DFT results

r²SCAN+U+rVV10 run on Ca2NiO3Br [P4/nmm] finished: mean Bader basin volume (Ca) = 11.9 Å³, mean Bader basin volume (Ni) = 7.8 Å³, mean Bader basin volume (O) = 12.8 Å³, mean Bader basin volume (Br) = 33.3 Å³
DFT-r2SCAN run on Y2Zn2Al [Cmmm] finished: mean Bader basin volume (Y) = 17.1 Å³, mean Bader basin volume (Zn) = 22.2 Å³, mean Bader basin volume (Al) = 28.0 Å³
DFT-r2SCAN run on Ca2Rh5InB2 [P4/mbm] finished: mean Bader basin volume (Ca) = 11.5 Å³, mean Bader basin volume (Rh) = 18.1 Å³, mean Bader basin volume (In) = 16.9 Å³, mean Bader basin volume (B) = 7.7 Å³
DFT-r2SCAN run on YFeAl [Amm2] finished: mean Bader basin volume (Y) = 16.4 Å³, mean Bader basin volume (Fe) = 19.9 Å³, mean Bader basin volume (Al) = 19.8 Å³
DFT-r2SCAN run on LaPt2Al [P63/mmc] finished: mean Bader basin volume (La) = 21.4 Å³, mean Bader basin volume (Pt) = 27.0 Å³, mean Bader basin volume (Al) = 7.9 Å³
DFT-r2SCAN run on Mg6ZnIn5 [P2/m] finished: mean Bader basin volume (Mg) = 8.0 Å³, mean Bader basin volume (Zn) = 29.0 Å³, mean Bader basin volume (In) = 37.1 Å³
DFT-r2SCAN run on Ni9Al2Sn [P4/mmm] finished: mean Bader basin volume (Ni) = 12.6 Å³, mean Bader basin volume (Al) = 5.1 Å³, mean Bader basin volume (Sn) = 14.4 Å³
DFT-r2SCAN run on TiNi14Cu [P4/mmm] finished: mean Bader basin volume (Ti) = 8.7 Å³, mean Bader basin volume (Ni) = 11.0 Å³, mean Bader basin volume (Cu) = 10.5 Å³
r²SCAN+rVV10 run on Eu2Ge2Se5 [P2_1/c] finished: mean Bader basin volume (Eu) = 21.1 Å³, mean Bader basin volume (Ge) = 16.1 Å³, mean Bader basin volume (Se) = 31.1 Å³
r²SCAN+rVV10 run on RbAuI2Br6 [P-1] finished: mean Bader basin volume (Rb) = 28.7 Å³, mean Bader basin volume (Au) = 23.6 Å³, mean Bader basin volume (I) = 43.3 Å³, mean Bader basin volume (Br) = 36.2 Å³
DFT-r2SCAN run on Pt9Cu2Ag [P4/mmm] finished: mean Bader basin volume (Pt) = 16.1 Å³, mean Bader basin volume (Cu) = 9.9 Å³, mean Bader basin volume (Ag) = 13.2 Å³
DFT-r2SCAN run on Y3CuIn5 [P-62m] finished: mean Bader basin volume (Y) = 17.8 Å³, mean Bader basin volume (Cu) = 19.4 Å³, mean Bader basin volume (In) = 28.5 Å³
r²SCAN+rVV10 run on Cs2Ce2ScS6 [C2/m] finished: mean Bader basin volume (Cs) = 37.5 Å³, mean Bader basin volume (Ce) = 19.2 Å³, mean Bader basin volume (Sc) = 10.5 Å³, mean Bader basin volume (S) = 33.2 Å³
DFT-r2SCAN run on BaCaAu2Sn2 [P-3m1] finished: mean Bader basin volume (Ba) = 29.5 Å³, mean Bader basin volume (Ca) = 13.2 Å³, mean Bader basin volume (Au) = 30.8 Å³, mean Bader basin volume (Sn) = 29.4 Å³
DFT-r2SCAN run on Np2AsON [P3m1] finished: mean Bader basin volume (Np) = 18.2 Å³, mean Bader basin volume (As) = 26.0 Å³, mean Bader basin volume (O) = 11.6 Å³, mean Bader basin volume (N) = 13.9 Å³
DFT-r2SCAN run on Mo5GeB2 [I4/mcm] finished: mean Bader basin volume (Mo) = 13.9 Å³, mean Bader basin volume (Ge) = 15.2 Å³, mean Bader basin volume (B) = 9.1 Å³
r²SCAN+rVV10 run on C30H38N6O2 [P-1] finished: mean Bader basin volume (C) = 9.1 Å³, mean Bader basin volume (H) = 6.7 Å³, mean Bader basin volume (O) = 13.5 Å³, mean Bader basin volume (N) = 16.2 Å³
r²SCAN+rVV10 run on Cs4SnCl6 [R-3c] finished: mean Bader basin volume (Cs) = 38.1 Å³, mean Bader basin volume (Sn) = 21.7 Å³, mean Bader basin volume (Cl) = 35.2 Å³
DFT-r2SCAN run on PdGeTe [Pca2_1] finished: mean Bader basin volume (Pd) = 19.0 Å³, mean Bader basin volume (Ge) = 17.9 Å³, mean Bader basin volume (Te) = 26.6 Å³
DFT-r2SCAN run on BaSr(SO3)2 [C2/c] finished: mean Bader basin volume (Ba) = 24.7 Å³, mean Bader basin volume (Sr) = 16.8 Å³, mean Bader basin volume (S) = 11.7 Å³, mean Bader basin volume (O) = 15.7 Å³
DFT-r2SCAN run on Sc4PdZnGa2 [R-3m] finished: mean Bader basin volume (Sc) = 11.8 Å³, mean Bader basin volume (Pd) = 26.4 Å³, mean Bader basin volume (Zn) = 22.6 Å³, mean Bader basin volume (Ga) = 25.7 Å³
r²SCAN+rVV10 run on Ba2YInS5 [Cmc2_1] finished: mean Bader basin volume (Ba) = 25.9 Å³, mean Bader basin volume (Y) = 14.7 Å³, mean Bader basin volume (In) = 18.0 Å³, mean Bader basin volume (S) = 30.8 Å³
DFT-r2SCAN run on fluorite-type platinum dialuminide [Fm-3m] finished: mean Bader basin volume (Pt) = 37.6 Å³, mean Bader basin volume (Al) = 6.9 Å³
DFT-r2SCAN run on lithia (Li2O) [P4_2/mnm] finished: mean Bader basin volume (Li) = 3.2 Å³, mean Bader basin volume (O) = 21.6 Å³
DFT-r2SCAN run on GdY2Mg3Pd2Ag [Amm2] finished: mean Bader basin volume (Gd) = 20.5 Å³, mean Bader basin volume (Y) = 17.8 Å³, mean Bader basin volume (Mg) = 8.8 Å³, mean Bader basin volume (Pd) = 37.9 Å³, mean Bader basin volume (Ag) = 42.3 Å³
DFT-r2SCAN run on MnPd4Pt [Cmmm] finished: mean Bader basin volume (Mn) = 10.2 Å³, mean Bader basin volume (Pd) = 15.3 Å³, mean Bader basin volume (Pt) = 18.0 Å³
DFT-r2SCAN run on HfNb8B12 [Immm] finished: mean Bader basin volume (Hf) = 10.9 Å³, mean Bader basin volume (Nb) = 12.6 Å³, mean Bader basin volume (B) = 9.2 Å³
DFT-r2SCAN run on Ca2YAu [P4mm] finished: mean Bader basin volume (Ca) = 22.7 Å³, mean Bader basin volume (Y) = 41.1 Å³, mean Bader basin volume (Au) = 41.2 Å³
DFT-r2SCAN run on NiPd3 [I4/mmm] finished: mean Bader basin volume (Ni) = 11.1 Å³, mean Bader basin volume (Pd) = 15.0 Å³
DFT-r2SCAN run on Zr4Ru2In5 [P2/m] finished: mean Bader basin volume (Zr) = 15.7 Å³, mean Bader basin volume (Ru) = 21.5 Å³, mean Bader basin volume (In) = 25.5 Å³
r²SCAN+rVV10 run on NaAg2ICl6 [P1] finished: mean Bader basin volume (Na) = 9.2 Å³, mean Bader basin volume (Ag) = 21.5 Å³, mean Bader basin volume (I) = 28.2 Å³, mean Bader basin volume (Cl) = 30.0 Å³
DFT-r2SCAN run on NbPd2Pt9 [P4/mmm] finished: mean Bader basin volume (Nb) = 11.2 Å³, mean Bader basin volume (Pd) = 13.8 Å³, mean Bader basin volume (Pt) = 16.1 Å³